Q: What does r²SCAN ΔSCF on r²SCAN+rVV10 geometries give for a C atom (in a molecule with no bond to the surface; bonded to 2 H, N and C; one of 2 alike) of intact adsorbed SiMe3(NEt2) on α-cristobalite SiO2(101) with 4.9 single silanols per nm² (coverage 0.61 per nm²) (remark: not checked against measurements)?
A: The core-level C 1s binding-energy shift (relative to C bonded to 2 H, N and C in gaseous SiMe3(NEt2)) is -0.04 eV.

Task: estimate the r2SCAN result for an O atom (bonded to 2 Ga and 1 Zn; 2.85 Å from the defect) at an O vacancy holding one H (charge -1; as H on metal; the missing O was bonded to 2 Ga and 1 Zn; nearest metals Ga at 1.5 Å, Ga at 1.7 Å, Zn at 2.1 Å, Zn at 3.2 Å and Zn at 3.4 Å) in amorphous indium gallium zinc oxide with an atomic ratio of In:Ga:Zn = 1:1:2 (remark: such values missed their lab check; a learned potential made the glass; metals trap two of the electrons, and in HSE06 such forms are almost never as stable as charge +1).
Answer: quadrupole coupling C_Q of ¹⁷O 5.62 MHz and field-gradient asymmetry η 0.56

Task: estimate the RPBE//rev-vdW-DF2 result for the reaction Ru(EtCp)(dmpd)* + H* → Ru(dmpd)* + EtCpH* on Ru(10-11) (EtCpH: 1-ethylcyclopentadiene, dmpd: 2,4-dimethylpentadienyl) (remark: the path may rise further; only an estimate, as no saddle converged).
Answer: activation barrier from the separately adsorbed reactants 1.74 eV

Task: estimate the PBE0-D3(BJ)//ωB97X-D3(BJ) result for the gas-phase protolysis Ta(CH3)3Cl2 + CH3OH → Ta(CH3O)(CH3)2Cl2 + CH4 (remark: the same calculation in ωB97M-V missed its lab check on activation energies).
Answer: activation enthalpy at 298 K (from separated reactants, singlet path) 25.0 kJ/mol

Q: What does HSE06 give for carbon at the oxygen position in hexagonal lanthanum sesquioxide (P3̄m1) (net magnetization 1 μB (q = +1), 2 μB (q = 0), metastable geometry for q = 0) (remark: one charge is never the lowest (negative U); from an extrapolated curve; such barriers missed their lab check, and real ones can be far lower)?
A: The classical capture barrier from the configuration-coordinate curves (electron capture at charge +1) is 0.02 eV and the Marcus capture barrier (electron capture at charge +1) is 0.02 eV.

Task: estimate the PBEsol + Kubo-Greenwood result for randomly placed S atoms on Al sites in copper dialuminide (CuAl₂) (I4/mcm) (concentration 4% on the aluminum sublattice, 2.9 per 100 sites overall, frozen ions, orientationally averaged) (remark: many defects may have changed form on relaxing).
Answer: residual resistivity 23.9 μΩ cm and residual resistivity per defect concentration 8.4 μΩ cm per % of sites

Task: estimate the r²SCAN+rVV10//rev-vdW-DF2 result for the reaction CH3CH2I* → CH2CH2I* + H* on Mo(110) precovered with 5.3 I per nm² (1.12 nm² cell) (remark: the same calculation in rev-vdW-DF2 missed its lab check on clean surfaces' barriers; the barrier may be too high, as the path starts above the reactants' lowest state; the clean surface's value is doubtful; the saddle is mainly another motion than the bond's breaking; further bonds break past the saddle).
Answer: energy of the transition state less that on the clean surface, both relative to the gas 1.31 eV

Task: estimate the r2SCAN result for a Zn atom (bonded to 5 O; to 4 O without the defect; 2.58 Å from the defect) at interstitial H (charge +1; as a hydroxyl; nearest metals Zn at 2.4 Å, Zn at 2.5 Å, Zn at 2.5 Å, Zn at 2.6 Å and Zn at 2.6 Å) in amorphous ternary oxide containing indium and zinc in a mole ratio of 1 to 5 (remark: not checked against measurements; a learned potential made the glass; includes a lasting rearrangement of the glass; without the cell's charged background, about 0.2 eV higher per unit of positive charge; with the core hole its sign may differ).
Answer: initial-state Zn 1s binding-energy shift (relative to its element's mean in the defect-free film) -0.15 eV and initial-state Zn 1s binding-energy shift (relative to the same atom without the defect) 0.09 eV

Q: What does rev-vdW-DF2 give for the decomposition of HCOOH* into HCOO* and H* over Ir(211) with MeCp preadsorbed at 1.6 × 10¹⁴ cm⁻² (surface cell area 1.82 nm²) (remark: this method missed its lab check on clean surfaces' barriers; the clean surface's cell may differ in width)?
A: The energy of the transition state less that on the clean surface, both relative to the gas is -0.04 eV.

Q: What does PBEsol give for a single N adatom on monolayer 1T-SnS2 (remark: the same calculation in r2SCAN+rVV10 missed its lab check on barriers; the adatom is metastable, as it's lower once it enters or rearranges the surface; it may sink or react before it hops)?
A: The hopping diffusion barrier in the easiest direction is 1.055 eV.

Task: estimate the ωB97M-V/SMD//B3LYP-D4 result for the aqueous cleavage of the Si-N bond of Si(NH2)3-NH2 (a cluster model of silicon nitride) by water (1 further explicit water, in pure water, associative path) (remark: this method missed its lab check; ωB97M-V's Si-N barriers are far below those from measured etch rates).
Answer: Gibbs energy barrier at 25 °C (largest rise from the reactants or any minimum reached first) 89.7 kJ/mol and log10 of the Eyring rate per bond in s⁻¹ (25 °C, in pure water) -2.9

Q: What does HSE06 on r²SCAN geometries give for an O atom (bonded to 2 Ga and 1 Zn at 1.88 to 1.94 Å) in amorphous indium gallium zinc oxide with an atomic ratio of In:Ga:Zn = 1:4:1 (pristine structure from quench run 4) (remark: such values missed their lab check; a learned potential made the glass; the sign means little, as η is near 1)?
A: The quadrupole coupling C_Q of ¹⁷O is 3.42 MHz.